Calculated properties

| compound | case | theory | remark | reaction energy of the conversion [eV] |
|---|---|---|---|---|
| bare bixbyite-type Sc2O3(111) | reaction Sc* + TiF4(g) → [1 Ti in Sc's place, with 1 F adsorbed]* + ScF3(g) at a top Sc atom (originally bonded to 5 O), periodic surface cell, 1.67 nm² in area | r2SCAN+rVV10 | not checked against measurements | -0.11 |